{"formula": "ordered Ge0.7Si0.3", "sg": "I-4m2", "case": "Sb_Ge (site 3 of 4), 1 in 21", "xc": "hybrid DFT (HSE06)", "substitution energy [eV]": 1.20}